First-principles data

[r²SCAN+D3(BJ)-ATM] ordered AlP₀.₁₂₅As₀.₃₇₅Sb₀.₅ (Pm), substitutional Zn on the Al site (Zn_Al) (site 7 of 8), 1 in 16: calculated maximum gap around the Fermi energy = 0.744 eV, calculated energy gap between occupied and unoccupied states = 0.000 eV
[PBEsol] In5GaP2As4 (P3m1), neutral In-on-P antisite (next to 4 In), 36-atom cell: calculated energy gap between occupied and unoccupied states = 0.000 eV
[r²SCAN] RhMg₂Sr (R3m), (112̄0)-oriented surface, 9.2 Å film: electronic DOS in a window of about ±0.2 eV centered on the Fermi energy = 0.534 states/eV per atom
[PBEsol] Hf2Nb2TiC5 (R-3m), Zr substituting for Hf, 16.7% Zr: electronic DOS in a window of about ±0.4 eV centered on the Fermi energy = 0.263 states/eV per atom
[HSE06] PtCuSrGe₂ (I4̄m2) (remark: doubtful: it includes the strain energy of another functional's geometry): E_form = -0.6 eV/atom
[r²SCAN] Mo3Ir (Pm-3n), Sc substituting for Ir, 1 in 8: electronic DOS in a window of about ±0.4 eV centered on the Fermi energy = 0.993 states/eV per atom
[r²SCAN] L12 Fe₃Ge, substitutional Sc on the Fe site (Sc_Fe), 1 in 24: electronic DOS in a window of about ±0.4 eV centered on the Fermi energy = 0.510 states/eV per atom, spin polarization near E_F = -7.55 %, M_tot per cell = 58.94 μ_B, largest on-site spin moment = 2.798 μ_B
[vdW-DF-cx] Cs2TeCl4Br2 (I4/mmm), neutral Cs vacancy, 36-atom cell (remark: doubtful: the moment doesn't fit the electron count, so bands are partly filled on this k-mesh): calculated maximum gap around the Fermi energy = 2.293 eV, calculated energy gap between occupied and unoccupied states = 0.000 eV
[HSE06] Pt7Cu5 (C2/m), (010) surface, 12.1 Å film: electronic DOS in a window of about ±0.2 eV centered on the Fermi energy = 0.686 states/eV per atom
[r²SCAN] Ru2GeSn (P4/mmm), neutral Ru-on-Sn antisite, 32-atom cell, from the pure elements: defect formation energy = 1.2 eV
[LDA] Sb₂STe₂, neutral S vacancy defect (v_S) (3-fold site) in a sheet, 40-atom cell (remark: doubtful: the cells may differ in a second way, such as a distortion that only some of them made, so their differences needn't come from the stated change): valence band maximum below the vacuum level = 5.4 eV
[OFR2] magnesium metavanadate (C2/c), (001)-oriented surface, 10.8 Å film: EA = 5.2 eV
[HSE06] Au4Ag2Sn3 (C2/m): electronic DOS in a window of about ±0.4 eV centered on the Fermi energy = 0.260 states/eV per atom
[r²SCAN+SOC] Hf12In3Ga (P4/mmm), Zr substituting for Hf (site 1 of 5), 1 in 24: electronic DOS in a window of about ±0.4 eV centered on the Fermi energy = 0.803 states/eV per atom
[PBEsol] Ga₂Mo₃VC₂ (P3m1), (112̄0)-oriented surface, 6.0 Å film (remark: doubtful: the average over energy may be far from the value at the Fermi level itself, and can even change the other way): electronic DOS in a window of about ±0.2 eV centered on the Fermi energy = 0.899 states/eV per atom
[HSE06+D3(BJ)] AsP (P2₁/m), substitutional Si on the As site (Si_As), 1 in 16: electronic DOS in a window of about ±0.4 eV centered on the Fermi energy = 0.075 states/eV per atom
[r²SCAN] ordered Mg₀.₂₅Cd₀.₇₅HfBi (Amm2): D_calc = 10.73 g/cc, ⟨d_NN⟩ = 3.058 Å, unit-cell parameter c = 14.82 Å, mean bond length at the Mg site for 9-fold coordination = 3.138 Å, mean bond length at the Cd site for 9-fold coordination = 3.116 Å
[MS1] Ni₂Ta₃ (I4/mmm), neutral Ta vacancy defect (v_Ta) (14-fold site), 25-atom cell, Ta-rich (remark: doubtful: it includes the strain energy of another functional's geometry): defect formation energy = 3.2 eV
[PBEsol+D3] Bi₂Na (Fd3̄m), substitutional Pb on the Bi site (Pb_Bi), 1 in 16 (remark: doubtful: it includes the strain energy of another functional's geometry): substitution energy = 0.3 eV
[HSE06] Ba3InSb2O9 (P-3m1): electronic DOS in a window of about ±0.4 eV centered on the Fermi energy = 0.046 states/eV per atom, Voigt–Reuss–Hill shear modulus = 83.40 GPa, modulus of elasticity (Hill average) = 209.6 GPa, elastic tensor component C11 = 255.3 GPa, elastic tensor component C12 = 88.79 GPa, elastic tensor component C13 = 88.05 GPa
[PBEsol] PtRuHfSi₂ (I4̄m2), neutral Hf antisite on the Ru site (Hf_Ru), 45-atom cell, from the pure elements: defect formation energy = 1.6 eV
[r²SCAN] NaSO2 (P2/c), (001) surface, 14.4 Å film: calculated band gap = 0.0 eV
[PBEsol] Sn₂Ga₃PtY₃ (P6̄2m), (101̄0)-oriented surface, 6.3 Å film (remark: doubtful): electron work function = 3.5 eV
[r²SCAN] BaScIrO6 (P312): net magnetic moment μ = 0.2 Bohr magnetons per atom
[PBEsol] Pt₄Th₃ (R3̄): electronic DOS in a window of about ±0.4 eV centered on the Fermi energy = 0.666 states/eV per atom, Voigt–Reuss–Hill shear modulus = 28.97 GPa, modulus of elasticity (Hill average) = 81.42 GPa, elastic tensor component C11 = 171.2 GPa, elastic tensor component C12 = 122.7 GPa, elastic tensor component C13 = 126.9 GPa
[r²SCAN] CsF₂ (I4/mmm), (001)-oriented surface, 14.2 Å film: ⟨d_NN⟩ = 2.244 Å, slab thickness between the outermost nuclei = 12.50 Å, smallest interatomic separation = 2.025 Å
[PBEsol] silicon(II) sulfide, neutral S vacancy defect (v_S) in a sheet, 48-atom cell, Si-rich: defect formation energy = 1.2 eV
[HSE06] WCl2Br2 (Immm), neutral Br vacancy (site 1 of 2), 30-atom cell: calculated energy gap between occupied and unoccupied states = 0.000 eV
[optB88-vdW] Al₄GaLa₂Si (Amm2) (remark: doubtful: it includes the strain energy of another functional's geometry): mixing enthalpy with respect to Amm2 La₂GaAl₅ and Amm2 La₂GaSi₅ = -24.11 meV atom⁻¹
[r²SCAN] Ga₄Rh₅Fe (P4/mmm): unit-cell edge length a = 3.000 Å, unit-cell parameter c = 14.98 Å, D_calc = 10.46 g/cc, ⟨d_NN⟩ = 2.586 Å, smallest interatomic separation = 2.574 Å
[r²SCAN] AuBaP (P6₃/mmc), substitutional Sn on the P site (Sn_P), 25% Sn: unit-cell edge length a = 4.511 Å, unit-cell parameter c = 9.351 Å, ⟨d⟩ from the doped site to its 3 NNs = 2.604 Å, atomic volume change ΔΩ/Ω_0 = 6.510 %
[HSE06] ordered TaW₄.₅Mo₀.₅, thin (101̄0)-oriented layer, about 8 Å thick ({211} on the underlying cubic axes), with Re for the outermost W: electron work function = 4.5 eV